Q: What does ωB97X-D3(BJ) give for the gas-phase ligand exchange PtCl2(CO)2 + AlI3 → PtClI(CO)2 + AlClI2?
A: The activation entropy at 298 K and 1 bar (from separated reactants, singlet path) is -187.5 J/(mol K) and the zero-point contribution to the activation enthalpy (from separated reactants, singlet path) is 1.5 kJ/mol.